Calculated properties

We ran HSE06 ΔSCF on r2SCAN+rVV10 geometries on a surface Zr atom (bonded to 6 O, and to I of the adsorbate; 1.5 Å below the adsorbate-free surface's top heavy atom) beside intact adsorbed SiH2I2 on hydroxylated monoclinic ZrO2(-111), with 4.5 bridging OH per nm² (coverage 0.75 per nm²) (remark: its lab check passed, but had no case like this; its calibration, in a metal, may not carry over; at best metastable, as a reacted form is lower; a bond of the surface opens; less sure for a transition metal in a compound) and found that its Zr 3d5/2 core-level binding energy (CLBE, from the surface's pre-adsorption vacuum level, aligned to one measured peak) is 186.19 eV.